Calculated properties

PBEsol predicts that Ga2Al4P3Sb3 (Pm, No. 6) has a theoretical energy of the lowest unoccupied state relative to the highest occupied state of 0.088 eV.
HSE06 gives a V_Sc^0 center (site 2 of 2) in Sc2InN3 (C2/c, No. 15) (simulation box of 36 atoms) a theoretical energy of the lowest unoccupied state relative to the highest occupied state of 0.000 eV.
r2SCAN predicts that Ta substituting for Ru in RuAl2 (I4/mmm) (1 in 9) (remark: doubtful: the moment doesn't fit the electron count, so bands are partly filled on this k-mesh) has a theoretical energy of the lowest unoccupied state relative to the highest occupied state of 0.000 eV.
HSE06 gives TiSn3S4Te4 (Cm, No. 8) a theoretical energy of the lowest unoccupied state relative to the highest occupied state of 0.019 eV.